Relaxed structures from a DFT study of interstitial He at the C core of the 90° Shockley partial in SiC (F-43m)

They can include metastable forms and reference structures, such as a clean host or a free molecule. Learned potentials proposed many of the starting structures, and made any amorphous part.

The defect in the dipole's cell (C288HeSi288), relaxed in r2SCAN:
577
Lattice="15.0888 -15.1411 0.0158 16.9147 15.1411 -0.0209 0 0 12.3218" pbc="T T T"
Si 17.459 -12.285 0.011
Si 13.838 -9.778 0.009
C 8.444 -7.876 0.016
Si 15.608 -7.255 0.006
C 15.643 -5.364 0.005
C 20.929 -5.38 0.006
Si 22.703 -4.783 0.023
Si 6.6 -4.693 0.01
Si 17.43 -4.737 0.004
C 22.758 -2.896 0.023
C 27.851 -2.921 0.008
C 6.524 -2.802 0.005
C 17.531 -2.848 0.002
Si 2.875 -2.195 0.011
Si 14.03 -2.197 0.003
C 2.617 -0.308 0.032
C 14.288 -0.314 0.004
Si 0.813 0.322 0.003
Si 6.05 0.362 0.016
C 16.274 2.211 -0.002
C 27.272 2.156 0.002
Si 18.075 2.843 -0.005
Si 29.047 2.83 -0.008
Si 12.823 2.898 0
C 18.152 4.734 0
C 23.549 4.7 0.026
C 12.867 4.764 0.005
Si 25.357 5.339 0.002
Si 14.629 5.377 0.003
Si 19.949 5.357 0.004
C 9.341 7.241 -0.003
C 14.637 7.254 0.006
C 19.966 7.255 0.002
Si 11.105 7.851 0.02
Si 16.401 7.887 0
Si 21.755 7.891 0.006
C 11.083 9.714 0.048
C 16.364 9.774 -0.004
C 21.731 9.791 -0.004
Si 12.83 10.352 0.006
Si 18.128 10.409 -0.008
C 18.032 12.299 -0.015
Si 14.476 12.906 -0.018
Si 10.912 0.501 0.138
Si 23.544 2.792 0.061
Si 24.534 -2.318 0.172
C 25.105 -0.493 0.62
Si 8.812 0.505 1.166
C 26.612 -0.503 1.322
C 9.409 -2.731 1.448
C 13.055 -12.935 1.546
Si 14.816 -12.295 1.55
C 14.739 -10.406 1.548
C 20.031 -10.367 1.53
Si 16.507 -9.771 1.547
C 11.13 -7.885 1.546
C 16.492 -7.885 1.545
C 21.777 -7.882 1.538
Si 12.93 -7.253 1.547
Si 18.262 -7.251 1.544
C 12.965 -5.352 1.547
C 18.292 -5.37 1.544
C 7.55 -5.295 1.547
Si 20.067 -4.755 1.546
Si 9.367 -4.659 1.508
Si 14.771 -4.73 1.546
C 20.147 -2.871 1.54
C 14.875 -2.837 1.549
Si 11.336 -2.151 1.527
Si 16.691 -2.205 1.541
C 22.159 -0.384 1.491
C 16.923 -0.319 1.53
Si 18.74 0.311 1.509
Si 30.179 0.311 1.512
C 3.261 2.229 1.533
C 13.645 2.219 1.541
C 18.952 2.199 1.531
C 8.448 2.319 1.466
Si 26.269 2.725 1.548
Si 15.422 2.85 1.541
Si 20.786 2.808 1.533
Si 4.983 2.904 1.516
Si 10.199 2.947 1.525
C 15.495 4.736 1.543
C 20.844 4.714 1.543
C 26.244 4.667 1.536
C 10.22 4.795 1.538
Si 6.697 5.402 1.507
Si 11.989 5.38 1.545
Si 17.274 5.368 1.541
C 17.291 7.259 1.541
C 22.666 7.257 1.549
Si 13.749 7.872 1.547
Si 19.071 7.892 1.54
C 13.716 9.748 1.549
C 19.041 9.788 1.535
Si 15.464 10.394 1.537
Si 20.821 10.432 1.535
C 15.374 12.28 1.524
Si 17.111 12.93 1.523
C 16.891 14.821 1.518
Si 11.132 -9.803 1.55
Si 23.547 -7.293 1.55
Si 7.545 -7.228 1.558
C 23.544 -5.445 1.559
Si 25.294 -4.839 1.626
C 3.825 -2.812 1.555
Si 21.922 -2.273 1.554
Si 26.975 -2.336 1.559
Si 5.61 -2.143 1.568
C 5.337 -0.256 1.613
C 11.754 -0.299 1.589
Si 3.481 0.344 1.563
Si 13.496 0.328 1.56
C 24.377 2.107 1.65
Si 22.651 5.335 1.569
C 11.989 7.243 1.557
C 25.269 -2.995 1.718
Si 23.93 0.22 1.892
C 9.09 -0.276 2.893
Si 8.6 -2.103 3.021
C 29.283 -0.337 3.012
Si 21.335 0.266 3.021
Si 27.409 0.262 2.963
Si 7.578 2.948 3.014
C 7.58 4.802 3.042
C 15.716 -12.926 3.088
Si 17.466 -12.286 3.092
C 12.051 -10.422 3.087
C 17.396 -10.402 3.086
Si 13.835 -9.782 3.087
Si 19.15 -9.761 3.081
C 8.442 -7.883 3.095
C 13.824 -7.887 3.085
C 19.132 -7.888 3.083
Si 15.608 -7.256 3.085
Si 20.896 -7.274 3.08
Si 10.237 -7.23 3.083
C 15.645 -5.366 3.084
C 20.904 -5.417 3.085
C 10.256 -5.302 3.07
Si 22.67 -4.846 3.092
Si 12.08 -4.704 3.087
Si 17.431 -4.736 3.083
Si 6.652 -4.636 3.093
C 22.676 -3.02 3.09
C 27.854 -2.908 3.106
C 12.163 -2.805 3.096
C 17.533 -2.848 3.081
C 6.646 -2.668 3.091
Si 2.868 -2.197 3.088
Si 14.021 -2.191 3.091
Si 19.323 -2.225 3.078
C 2.625 -0.307 3.087
C 14.29 -0.308 3.113
C 19.539 -0.336 3.059
Si 0.825 0.323 3.07
Si 10.862 0.347 3.091
Si 16.096 0.324 3.089
C 11.013 2.237 3.06
C 16.281 2.212 3.08
C 21.653 2.157 3.095
C 27.244 2.162 3.062
C 5.822 2.352 3.068
Si 18.082 2.842 3.076
Si 29.033 2.819 3.059
Si 12.788 2.854 3.076
C 12.846 4.735 3.084
C 18.158 4.736 3.079
C 23.545 4.683 3.127
Si 25.352 5.328 3.085
Si 9.343 5.399 3.074
Si 14.618 5.362 3.082
Si 19.955 5.36 3.083
C 14.629 7.244 3.085
C 9.339 7.252 3.083
C 19.976 7.266 3.08
Si 11.108 7.846 3.103
Si 16.396 7.882 3.081
Si 21.771 7.908 3.085
C 11.093 9.698 3.13
C 16.361 9.77 3.077
C 21.762 9.831 3.075
Si 12.83 10.355 3.096
Si 18.125 10.407 3.073
C 18.027 12.296 3.064
Si 14.469 12.915 3.057
Si 6.014 0.502 3.215
Si 23.529 2.757 3.181
Si 24.358 -2.353 3.27
C 23.843 -0.517 3.739
Si 8.105 0.511 4.25
C 22.301 -0.502 4.407
C 26.735 -0.382 4.547
C 8.437 2.321 4.549
C 13.039 -12.939 4.621
Si 14.81 -12.3 4.627
C 14.735 -10.409 4.628
C 20.03 -10.363 4.63
Si 11.15 -9.781 4.628
Si 16.504 -9.774 4.627
C 11.14 -7.873 4.622
C 16.489 -7.887 4.626
C 21.778 -7.88 4.621
Si 18.259 -7.255 4.623
Si 23.548 -7.284 4.638
Si 7.543 -7.231 4.636
Si 12.936 -7.248 4.624
C 12.971 -5.352 4.622
C 18.287 -5.376 4.624
C 23.545 -5.429 4.645
C 7.549 -5.3 4.632
Si 20.061 -4.767 4.623
Si 9.364 -4.663 4.622
Si 14.775 -4.73 4.624
C 20.135 -2.893 4.622
C 3.808 -2.831 4.623
C 14.884 -2.841 4.624
C 9.401 -2.734 4.619
Si 21.906 -2.33 4.612
Si 26.962 -2.275 4.633
Si 16.696 -2.205 4.622
Si 5.575 -2.144 4.628
C 16.935 -0.319 4.622
Si 3.42 0.335 4.646
Si 13.431 0.34 4.649
Si 18.737 0.315 4.605
Si 30.156 0.309 4.57
C 3.255 2.229 4.621
C 13.633 2.221 4.621
C 18.946 2.205 4.618
Si 15.42 2.847 4.618
Si 20.773 2.819 4.621
Si 26.339 2.806 4.635
Si 4.979 2.91 4.62
Si 10.193 2.901 4.598
C 15.492 4.734 4.622
C 20.838 4.721 4.627
C 26.279 4.711 4.62
C 10.215 4.767 4.609
Si 22.646 5.341 4.648
Si 6.699 5.4 4.593
Si 11.983 5.37 4.626
Si 17.274 5.365 4.62
C 11.987 7.235 4.639
C 17.289 7.256 4.62
C 22.664 7.26 4.63
Si 13.748 7.866 4.628
Si 19.069 7.887 4.62
C 13.718 9.739 4.629
C 19.037 9.781 4.613
Si 15.464 10.395 4.616
Si 20.815 10.423 4.613
C 15.372 12.285 4.603
Si 17.112 12.932 4.602
C 16.892 14.824 4.584
Si 25.302 -4.828 4.685
C 25.28 -2.976 4.742
Si 11.293 -2.154 4.651
C 5.164 -0.282 4.681
C 11.571 -0.269 4.695
C 24.557 2.141 4.739
Si 24.99 0.259 4.958
C 7.825 -0.284 5.96
Si 21.513 0.26 6.048
Si 8.319 -2.137 6.093
C 19.631 -0.338 6.104
C 29.364 -0.34 6.125
Si 27.57 0.263 6.08
C 21.689 2.158 6.137
C 5.874 2.256 6.144
Si 7.587 2.934 6.102
C 7.579 4.79 6.128
Si 9.344 5.386 6.148
C 18.032 12.298 6.145
Si 14.473 12.907 6.143
C 15.71 -12.926 6.169
Si 17.459 -12.285 6.171
C 12.055 -10.414 6.17
C 17.396 -10.397 6.168
Si 13.837 -9.778 6.169
Si 19.149 -9.743 6.162
C 8.443 -7.88 6.177
C 13.824 -7.883 6.167
C 19.138 -7.869 6.163
Si 15.609 -7.254 6.166
Si 20.907 -7.255 6.162
Si 10.241 -7.24 6.164
C 15.645 -5.363 6.166
C 20.928 -5.381 6.167
C 10.272 -5.327 6.15
Si 22.701 -4.787 6.184
Si 6.6 -4.694 6.171
Si 12.09 -4.715 6.162
Si 17.432 -4.734 6.164
C 22.754 -2.901 6.185
C 27.847 -2.918 6.169
C 6.524 -2.803 6.166
C 12.193 -2.823 6.161
C 17.538 -2.845 6.162
Si 2.876 -2.195 6.171
Si 14.031 -2.197 6.163
Si 19.336 -2.221 6.154
C 2.617 -0.308 6.192
C 14.29 -0.314 6.164
Si 0.814 0.322 6.163
Si 16.088 0.323 6.152
Si 6.051 0.362 6.177
C 16.275 2.211 6.159
C 27.269 2.158 6.164
C 11.069 2.346 6.153
Si 18.078 2.843 6.156
Si 23.544 2.756 6.225
Si 29.045 2.83 6.153
Si 12.822 2.898 6.161
C 18.152 4.734 6.162
C 23.549 4.683 6.188
C 12.866 4.764 6.167
Si 25.352 5.332 6.164
Si 14.629 5.377 6.164
Si 19.949 5.355 6.165
C 9.341 7.241 6.158
C 14.637 7.254 6.167
C 19.966 7.254 6.163
Si 11.105 7.851 6.181
Si 16.401 7.887 6.161
Si 21.755 7.889 6.167
C 11.083 9.714 6.21
C 16.365 9.774 6.157
C 21.731 9.791 6.156
Si 12.829 10.354 6.167
Si 18.128 10.41 6.153
Si 24.524 -2.324 6.334
Si 10.911 0.501 6.299
C 25.058 -0.499 6.772
Si 8.812 0.506 7.327
C 26.595 -0.494 7.477
C 9.409 -2.731 7.609
C 22.171 -0.382 7.648
C 8.447 2.319 7.627
C 13.056 -12.935 7.704
Si 14.817 -12.295 7.709
C 14.74 -10.405 7.708
C 20.031 -10.367 7.691
Si 11.133 -9.803 7.712
Si 16.507 -9.771 7.708
C 11.131 -7.885 7.707
C 16.492 -7.884 7.706
C 21.777 -7.882 7.699
Si 12.931 -7.253 7.708
Si 18.263 -7.251 7.705
Si 23.547 -7.294 7.711
Si 7.545 -7.229 7.719
C 12.966 -5.352 7.708
C 18.293 -5.369 7.705
C 23.544 -5.447 7.72
C 7.55 -5.295 7.707
Si 20.068 -4.753 7.707
Si 9.367 -4.66 7.668
Si 14.772 -4.729 7.707
C 20.149 -2.869 7.702
C 3.825 -2.812 7.715
C 14.877 -2.836 7.709
Si 21.925 -2.273 7.716
Si 26.967 -2.331 7.716
Si 11.336 -2.151 7.687
Si 16.694 -2.204 7.7
Si 5.61 -2.143 7.728
C 11.753 -0.299 7.75
C 16.931 -0.318 7.687
Si 3.482 0.344 7.724
Si 13.496 0.328 7.719
Si 18.755 0.312 7.659
Si 30.18 0.312 7.668
C 3.261 2.229 7.693
C 13.645 2.22 7.702
C 18.959 2.2 7.689
Si 26.271 2.727 7.711
Si 15.422 2.85 7.701
Si 20.795 2.805 7.695
Si 4.983 2.904 7.677
Si 10.199 2.947 7.686
C 15.495 4.737 7.703
C 20.846 4.711 7.703
C 26.245 4.668 7.699
C 10.219 4.795 7.699
Si 22.654 5.33 7.727
Si 6.697 5.402 7.668
Si 11.989 5.38 7.706
Si 17.274 5.368 7.702
C 11.989 7.243 7.718
C 17.291 7.259 7.702
C 22.667 7.254 7.709
Si 13.749 7.872 7.708
Si 19.071 7.892 7.7
C 13.716 9.748 7.709
C 19.041 9.788 7.696
Si 15.464 10.394 7.697
Si 20.821 10.432 7.695
C 15.374 12.28 7.683
Si 17.112 12.93 7.683
C 16.891 14.821 7.677
Si 25.293 -4.838 7.788
C 5.337 -0.256 7.774
C 24.385 2.108 7.815
C 25.264 -2.994 7.879
Si 23.918 0.233 8.036
C 9.09 -0.276 9.053
Si 27.418 0.266 9.116
C 15.717 -12.926 9.248
C 12.053 -10.42 9.248
C 17.396 -10.402 9.247
Si 13.836 -9.781 9.247
Si 19.15 -9.76 9.242
C 13.825 -7.886 9.246
C 19.132 -7.888 9.244
Si 15.609 -7.256 9.246
Si 20.896 -7.274 9.241
Si 10.238 -7.228 9.244
C 15.646 -5.366 9.245
C 20.904 -5.417 9.247
C 10.257 -5.301 9.231
Si 12.081 -4.703 9.247
Si 17.431 -4.736 9.244
C 17.532 -2.848 9.242
Si 2.868 -2.197 9.249
Si 19.322 -2.224 9.239
Si 8.6 -2.103 9.182
C 2.625 -0.307 9.247
C 19.536 -0.335 9.217
C 29.289 -0.336 9.168
Si 0.826 0.323 9.23
Si 16.097 0.324 9.245
Si 21.331 0.267 9.174
C 11.013 2.237 9.221
C 16.281 2.211 9.238
C 27.251 2.165 9.221
C 5.822 2.352 9.229
Si 18.083 2.841 9.233
Si 29.038 2.821 9.219
Si 7.578 2.948 9.175
Si 12.788 2.854 9.237
C 12.846 4.735 9.245
C 18.158 4.736 9.239
C 7.58 4.802 9.203
Si 25.354 5.332 9.246
Si 9.343 5.399 9.235
Si 14.618 5.362 9.243
Si 19.955 5.36 9.242
C 14.63 7.243 9.246
C 9.339 7.252 9.244
C 19.976 7.266 9.24
Si 16.396 7.882 9.241
Si 21.771 7.908 9.244
C 16.361 9.77 9.237
C 21.762 9.831 9.235
Si 18.125 10.407 9.234
C 18.027 12.296 9.224
Si 14.47 12.915 9.215
Si 17.466 -12.286 9.253
C 8.443 -7.88 9.256
Si 22.672 -4.848 9.253
Si 6.652 -4.635 9.253
C 22.678 -3.023 9.25
C 27.854 -2.907 9.261
C 12.163 -2.805 9.257
C 6.646 -2.668 9.252
Si 14.021 -2.191 9.251
C 14.291 -0.308 9.272
Si 10.862 0.347 9.252
C 21.658 2.157 9.259
Si 23.54 2.761 9.347
C 23.547 4.686 9.288
Si 11.108 7.846 9.263
C 11.093 9.699 9.291
Si 12.83 10.355 9.254
Si 24.355 -2.345 9.434
Si 6.014 0.502 9.376
C 23.837 -0.508 9.914
Si 8.105 0.511 10.411
C 22.262 -0.517 10.556
C 26.765 -0.391 10.7
Si 30.16 0.309 10.729
C 8.438 2.321 10.71
C 16.893 14.824 10.743
C 13.041 -12.938 10.781
Si 14.811 -12.3 10.788
C 14.736 -10.409 10.789
C 20.03 -10.363 10.791
Si 11.154 -9.775 10.789
Si 16.505 -9.774 10.788
C 11.143 -7.869 10.783
C 16.489 -7.888 10.787
C 21.779 -7.88 10.782
Si 18.259 -7.256 10.784
Si 23.548 -7.283 10.799
Si 7.544 -7.229 10.796
Si 12.937 -7.246 10.785
C 12.972 -5.351 10.782
C 18.286 -5.377 10.785
C 23.546 -5.429 10.806
C 7.549 -5.299 10.793
Si 20.059 -4.769 10.785
Si 25.303 -4.826 10.845
Si 9.364 -4.662 10.783
Si 14.775 -4.73 10.785
C 20.13 -2.896 10.784
C 3.808 -2.831 10.784
C 14.882 -2.841 10.785
C 9.402 -2.733 10.78
Si 21.901 -2.335 10.769
Si 26.97 -2.281 10.791
Si 11.294 -2.153 10.812
Si 16.693 -2.206 10.782
Si 5.575 -2.144 10.789
C 5.163 -0.282 10.842
C 16.928 -0.32 10.781
Si 3.419 0.335 10.807
Si 13.432 0.34 10.808
Si 18.725 0.315 10.76
C 3.254 2.229 10.782
C 13.634 2.221 10.782
C 18.941 2.204 10.777
Si 15.42 2.846 10.778
Si 20.768 2.823 10.781
Si 26.35 2.821 10.792
Si 4.979 2.91 10.781
Si 10.193 2.901 10.759
C 15.492 4.734 10.782
C 20.838 4.724 10.786
C 26.287 4.723 10.781
C 10.215 4.767 10.77
Si 22.645 5.348 10.805
Si 6.699 5.401 10.754
Si 11.983 5.37 10.787
Si 17.274 5.365 10.78
C 11.988 7.235 10.799
C 17.289 7.255 10.781
C 22.664 7.264 10.789
Si 13.748 7.865 10.788
Si 19.069 7.887 10.78
C 13.718 9.74 10.788
C 19.037 9.781 10.774
Si 15.464 10.395 10.776
Si 20.815 10.423 10.774
C 15.373 12.285 10.762
Si 17.113 12.931 10.762
C 25.284 -2.974 10.901
C 11.572 -0.269 10.855
C 24.584 2.162 10.894
Si 25.053 0.257 11.098
C 7.825 -0.283 12.121
He 23.379 0.634 12.096
Si 21.426 0.247 12.221
Si 27.582 0.26 12.246
C 15.71 -12.926 12.331
C 12.056 -10.414 12.331
C 17.396 -10.397 12.329
Si 19.149 -9.743 12.324
C 13.824 -7.883 12.328
C 19.138 -7.869 12.324
Si 20.908 -7.254 12.323
Si 10.243 -7.237 12.324
C 10.272 -5.326 12.311
Si 12.09 -4.714 12.323
C 12.193 -2.823 12.322
Si 19.326 -2.23 12.317
Si 8.319 -2.137 12.254
C 19.593 -0.345 12.271
C 29.372 -0.341 12.285
Si 16.085 0.323 12.314
C 21.665 2.165 12.299
C 5.874 2.257 12.305
C 11.07 2.346 12.314
Si 7.587 2.934 12.263
C 7.579 4.79 12.289
Si 9.344 5.387 12.309
